Calculated properties

formula & symmetry & method & K0 [GPa] \\
\hline
Na4Li4HfZrO8 & P-1, No. 2 & MACE-MPA-0 (machine-learned potential) & 64 \\
Ca3Mn2CoRu3Sb6 & F222, No. 22 & MACE-MPA-0 (machine-learned potential) & 77 \\
Pd2Ga & I4/mcm & HSE & 146 \\
ZrSiC2 & P6_3mc, No. 186 & PET-OMAD-S (machine-learned potential) & 158 \\